Calculated properties

r2SCAN predicts that intermetallic Hf$_2$Pt$_3$(001) surface (I4/mmm) (t$_{film}$ = 21.8 Å) has a calculated VBM–CBM gap of 0.00 eV.